Calculated properties

At the harmonic transition-state theory on optB88-vdW//rev-vdW-DF2 level, the reaction MoO2Br2* → MoOBr2* + O* on Mo(110) precovered with 14.3 Al per nm² (1.12 nm² cell) (remark: the same calculation in rev-vdW-DF2 missed its lab check on clean surfaces' barriers; the barrier may be far too high, as the top wasn't joined to the reactant; no saddle, as the path falls straight to the products; may be too fast, as any rise to the separated fragments isn't counted) shows a log10 of the reaction probability per collision from the gas (300 °C) of 0.0.
At the harmonic transition-state theory on optB88-vdW//rev-vdW-DF2 level, the reaction N2H4* → 2 NH2* on Ru(0001) precovered with 1.3 cod per nm² (1.59 nm² cell, cod: 1,5-cyclooctadiene) (remark: the same calculation in rev-vdW-DF2 missed its lab check on clean surfaces' barriers; any barrier to entering the layer is left out) shows a log10 of the reaction probability per collision from the gas (300 °C, if the layer doesn't block it) of 0.0.